r²SCAN on r²SCAN+rVV10 geometries predicts that a Hf atom (in C10H10ClHf; bonded to Cl and 10 C, and to O of the surface) of reacted HfCp2Cl2 (split into C10H10ClHf (on O) and Cl (on Zr)) on hydroxylated monoclinic ZrO2(-111), with 4.5 bridging OH per nm² (coverage 0.75 per nm²) (remark: other products may be lower) has a Bader charge of Hf (ground state) of 2.26 e, a Bader charge of Hf (with the core hole, counting its charge) of 2.18 e and an adsorbate's gain of Bader electrons with the core hole (which overstates the charge transfer) of 0.21.
r2SCAN gives a fluorine–vacancy defect pair (F$_{\mathrm{O}}$–v$_{\mathrm{O}}$) in hafnon (hafnium silicate) (charge +3, atom: Hf with 7 O at 2.08 to 2.28 Å and 1 F at 2.20 Å, 2.2 Å from the defect) a Bader charge of Hf (ground state) of 2.78 e and a change in the Bader charge of Hf (from the perfect crystal) of 0.04 e.
r²SCAN on r²SCAN+rVV10 geometries predicts that a Hf atom (in C8H23HfN4; bonded to 4 N, and to C of the surface) of reacted Hf(NMe2)4 (split into C8H23HfN4 (on C) and H (on C)) on bare (100) face of diamond, reconstructed 2×1 with symmetric dimers (0.99 nm⁻² coverage) (remark: other products may be lower) has a Bader charge of Hf (ground state) of 2.32 e, a Bader charge of Hf (with the core hole, counting its charge) of 2.27 e and an adsorbate's gain of Bader electrons with the core hole (which overstates the charge transfer) of 0.36.
r2SCAN predicts that amorphous Ni$_{55}$W$_{45}$ with one Ni atom replaced by Hf (averaged over the different sites) (remark: a learned potential made the glass) has a Bader charge of Hf of 1.42 e, a Bader volume of Hf of 12.2 Å³, a magnetic moment of Hf of 0 μB and a distance from Hf to its nearest atom of 2.43 Å.
r²SCAN on r²SCAN+rVV10 geometries predicts that a surface Hf atom (bonded to 5 F and 3 O; 2.0 Å below the adsorbate-free surface's top heavy atom) beside intact adsorbed SiMe3(OMe) on monoclinic HfO$_2$ ($\bar{1}$11) surface after fluorination (18.3 × 10¹⁴ F atoms/cm²) (0.76 nm⁻² coverage) (remark: the surface is metastable, as it has a lower form; a bond of the surface opens) has a Bader charge of Hf (ground state) of 2.71 e and a Bader charge of Hf (with the core hole, counting its charge) of 2.90 e.